PBEsol predicts that Bi2CuHf4S11Cl (P21/m) has a theoretical bandgap energy of 0.3 eV.

r2SCAN predicts that Ca7Bi2S10 (P1) has a theoretical bandgap energy of 2.1 eV.

HSE06 gives ZrW3O8 (P63mc) a theoretical bandgap energy of 2.0 eV.

r2SCAN predicts that Ca18OsO19 (R-3) has a theoretical bandgap energy of 2.4 eV.

HSE06 predicts that Ba2MgZn3As4 (P42/mcm) has a theoretical bandgap energy of 0.6 eV.

r2SCAN+rVV10 gives GaTaF6 (P42/mcm) a theoretical bandgap energy of 4.1 eV.

HSE06 predicts that CsBa2La4Al3Ti2Ta2O22 (P21/c) has a theoretical bandgap energy of 2.7 eV.

r2SCAN gives Sc2Zr3PbB8Bi (P3m1) a theoretical bandgap energy of 0.0 eV.

HSE06 gives TlErZnS3 (R-3m) (remark: 4f levels left out) a theoretical bandgap energy of 2.0 eV.

DD-r2SCANH with spin-orbit coupling predicts that ZnAl2GeAs4 (I-42m) has a theoretical bandgap energy of 1.6 eV.

HSEsol gives Ca3Hf2O7 (Cmc21) a theoretical bandgap energy of 6.1 eV.

HSE06 predicts that CsNaWOF6 (Cmc21) has a theoretical bandgap energy of 6.9 eV.

DD-r2SCANH with spin-orbit coupling gives Ba4Sr5B6N12 (P-43m) a theoretical bandgap energy of 4.0 eV.

r2SCAN predicts that LaPt3 (Pm-3m) has a theoretical bandgap energy of 0.0 eV.

r2SCAN gives YNb3O6 (P-1) a theoretical bandgap energy of 0.1 eV.

HSE06 predicts that Ta5NbIr4Pt2Al4Sb2 (C2) has a theoretical bandgap energy of 0.7 eV.

PBEsol gives Ni4CdGa3Bi (P4/nmm) a theoretical bandgap energy of 0.0 eV.

HSE06 predicts that Mg5PdCd4Si10P20 (I-4) has a theoretical bandgap energy of 0.7 eV.

HSE06 predicts that ordered Na0.75Li0.25DyPd6O8 (Imm2) (remark: 4f levels left out) has a theoretical bandgap energy of 0.5 eV.

HSE06 gives KBa3GeSe3 (I-43m) a theoretical bandgap energy of 1.7 eV.

r2SCAN+D4 predicts that BiHgO2Cl (C2/c) has a theoretical bandgap energy of 2.3 eV.

HSE06 gives AlTcSi23O47 (P1) a theoretical bandgap energy of 2.8 eV.

HSE06 predicts that InGa5Se4S2 (Cm) has a theoretical bandgap energy of 2.1 eV.

r2SCAN+rVV10 gives Li2SiSe3 (Cmc21) a theoretical bandgap energy of 2.7 eV.